{"compound": "Ti2Ru4SnGe", "space_group": "P4/mmm", "method": "r²SCAN", "bulk modulus B [GPa]": 236}
{"compound": "AcAs", "space_group": "Fm-3m", "method": "r²SCAN", "bulk modulus B [GPa]": 64}
{"compound": "YAgHfTe4", "space_group": "P2/m", "method": "r2SCAN+rVV10", "bulk modulus B [GPa]": 33}
{"compound": "Si₃As₂H₆", "space_group": "I2₁3", "method": "r²SCAN", "bulk modulus B [GPa]": 5}